Simulation summary

According to r2SCAN, Os on Ga's site in zinc-blende GaP (space group F-43m) (net spin 1 μB at charge 0 and 2 μB at charge -1) (remark: the spin is unsure; such energies were too low in their lab check) has a vertical emission energy for radiative electron capture at charge state 0 of 0.40 eV, a vertical photoionisation energy for electron release from charge state -1 of 0.72 eV, a vertical luminescence energy for valence-band hole capture, initial defect charge -1 of 1.13 eV and a vertical photoionisation energy for hole release from charge state 0 of 1.45 eV.

According to HSE06 on r2SCAN geometries, an O atom (bonded to 1 In and 2 Zn; 3.64 Å from the defect) at interstitial H (charge -1; as a hydroxyl; nearest metals Zn at 2.5 Å, Zn at 2.6 Å, Ga at 2.6 Å, Zn at 2.7 Å and Zn at 3.0 Å) in In-Ga-Zn oxide (amorphous, 5:1:6 metal atomic ratio) (remark: such values missed their lab check; a learned potential made the glass; it may ionize in a larger cell; metals trap two of the electrons, and in HSE06 such forms are almost never as stable as charge +1; includes a lasting rearrangement of the glass) has an electric quadrupole coupling constant C_Q of the O-17 nucleus of 4.13 MHz.

According to r2SCAN, BaSnO3 (barium stannate) (space group Pm-3m) (cubic perovskite, uniaxial tension along [111], lateral stresses relaxed) (remark: past the first instability in r2SCAN) has a smallest barium–oxygen separation at maximum stress between atoms that were neighbours at zero strain of 2.8 Å, a largest separation of initially neighbouring barium and oxygen atoms at the highest stress reached of 3.60 Å, a smallest tin–oxygen separation at maximum stress between atoms that were neighbours at zero strain of 2.28 Å and a largest separation of initially neighbouring tin and oxygen atoms at the highest stress reached of 2.28 Å.

According to r2SCAN-D4//rev-vdW-DF2, solid Fe(C8H10O4)(CO)3 (C8H10O4 has SMILES C=C(C(=C)C(=O)OC)C(=O)OC) (molecular solid crystallizing in P21/c, primitive cell containing 4 formula units) (remark: the same calculation in rev-vdW-DF2 missed its lab check on differences between like compounds; melting and decomposition are ignored; this method overstates metal-organics' vapor pressures, on average over tenfold) has a vapour pressure at 25 °C expressed as log₁₀(p/Pa) of -0.3, a vapour pressure at 50 °C expressed as log₁₀(p/Pa) of 1.0, a vapour pressure at 100 °C expressed as log₁₀(p/Pa) of 3.2, a vapour pressure at 150 °C expressed as log₁₀(p/Pa) of 4.9 and a T_sub(P_vap = 1 Torr) of 346 K.